DFT results

Task: estimate the transition-state theory on r2SCAN+rVV10 result for the reaction C6H4N3* + H2O → benzotriazole + OH* at a full inhibitor layer of benzotriazole (bound by benzotriazole + OH* → C6H4N3* + H2O; 2.1 per nm²) on amorphous SiO2 surface bearing 4.1 OH groups per nm² (1.45 nm² cell, gas at 10 Pa) (remark: this method missed its lab check on layers' densities and losses; a higher saddle may lie on the way; one patch of a glass that a learned potential made; the slab has a lower form).
Answer: log10 of the site-normalised net rate (s⁻¹) at 150 °C, parallel reactions not considered 1.3, log10 of the site-normalised net rate (s⁻¹) at 250 °C, parallel reactions not considered 1.2, log10 of the site-normalised net rate (s⁻¹) at 350 °C, parallel reactions not considered 1.1 and log10 of the site-normalised net rate (s⁻¹) at 450 °C, parallel reactions not considered 1.0